Simulation summary

r²SCAN+SOC run on ScZrRuIr(110) slab (space group F-43m), 6.8 Å film finished: surface energy γ = 2.2 J/m2
DFT (r2SCAN) run on PtAu5Ag4(110) slab (space group P4/mmm), 8.1 Å film finished: surface energy γ = 1.2 J/m2